Computed values

Formula, Space group, System, Method, Remark, Bulk modulus B0 [GPa], experiment
CSi3, "Fmm2, no. 42", -, GFN1-xTB (tight binding), -, 123, -
ordered AgGa0.5Al0.5O2, "P-3m1, no. 164", -, DFT-PBEsol, -, 161, -
TiTa4N5, "P-6m2, no. 187", -, PET-OMat-S (machine-learned potential), -, 320, -
ordered TaW0.25Mo0.75N2, "C2/m, no. 12", -, PET-OMat-S (machine-learned potential), -, 343, -
GeS, "R3m, no. 160", -, DFT-PBEsol, -, 55, "GeS (alpha-SnS type, Pnma): bulk modulus = 40.7 GPa"
BN, P-6m2, -, GFN1-xTB (tight binding), -, 125, "BN (cubic, F-43m): bulk modulus = 369 GPa"
W4Mo3, C2/m, -, EAM (force field), -, 292, -
CdLaLi2, "Fm-3m, no. 225", at the lattice parameters of Li2LaIn, DFT-PBE, -, 36, -
tetragonal InAgS2, -, -, r2SCAN+D3(BJ), -, 62, bulk modulus = 54.1 GPa (chalcopyrite)
W2MoReS8, Pmm2, -, GFN1-xTB (tight binding), doubtful: it relaxed to a cell whose proportions differ from the given one's by over 8%, 55, -
Al3Se2S, "Cm, no. 8", -, PET-OMat-S+D3(BJ) (machine-learned potential), -, 29, -
HfGeO4, Cmmm, -, r2SCAN+D3(BJ), -, 242, HfGeO4 (I41/a): bulk modulus = 242 GPa
wurtzite InSb, -, wurtzite-type initial configuration, PBE+D4, -, 42, "InSb (F-43m): bulk modulus = 46.9 GPa (298 K, adiabatic)"
W3ZrSi2Ge2, "Pmm2, no. 25", -, PET-OMat-S (machine-learned potential), doubtful: it relaxed to a cell whose proportions differ from the given one's by over 8%, 171, -
ScLa2InO6, R3, -, MACE-MPA-0 (machine-learned potential), -, 98, -
Ta2HfSi3C6, "P3m1, no. 156", -, PET-OMAD-S (machine-learned potential), -, 193, -